crystal, symmetry, theory, remark, ΔH_mix relative to K3NaMo2O8 (P-3m1) and K3NaW2O8 (P-3m1) [meV/atom]
ordered K1.5Na0.5Mo0.5W0.5O4, "P3m1, trigonal", r²SCAN, doubtful: the cell and its end members may not have kept one structure, 0.065